Computed values

Compound  Space group  System  Method  Volume [Å³/atom]
TaW$_2$Mo  Pm  -  PET-OMAD-S (machine-learned potential)  16.0
ordered TiS$_{1.25}$Te$_{0.75}$  P3m1  -  r2SCAN+D3(BJ)  22.3
ordered CaAl$_{0.5}$Ga$_{0.5}$NbO$_5$  C2  -  r2SCAN meta-GGA  12.8
CaO2  Pna21  -3% biaxial strain in the (001) plane  DFT (PBEsol)  11.8
Mg2HgZnSe4  Pmm2  -  PET-OMat-S (machine-learned potential)  27.0
D03 Cu$_3$Al  -  (111) in-plane biaxial strain of +2%  DFT-LDA  11.8
ordered Cd$_{0.2}$Zn$_{0.8}$Te  R3m  -  Stillinger-Weber (force field)  29.4
Cs$_2$Rb$_2$AuIBr$_2$  Cmmm  -  r2SCAN meta-GGA  47.9
CaCu2Si2N  I4/mmm  -  MACE-MPA-0 (machine-learned potential)  14.9
CdPbS$_2$  R3m  -  HSE06 hybrid DFT  30.0
Ti$_3$Pd$_5$  P4/mmm  (001) in-plane biaxial strain of +1.5%  MEAM (force field)  15.4
RhCu$_2$  Fd$\bar{3}$m  -  optPBE-vdW  12.9